First-principles data

* 4H-SiC [P6_3mc], substitutional Pt on the Si site, 4H crystal, hexagonal (h) silicon lattice site, Q = +1, electron spin 1/2, roughly Cs defect geometry: HSE06 net spin on all the C atoms 0.56 electrons, net spin on all the Pt atoms 0.30 electrons, net spin on all the Si atoms 0.13 electrons
* C [Fd-3m], Ge on C's site next to O on C's site, charge +1, spin 1/2, about Cs symmetry: r²SCAN on HSE06 geometries net spin on all the C atoms 0.91 electrons, net spin on all the Ge atoms 0.01 electrons, net spin on all the O atoms 0.09 electrons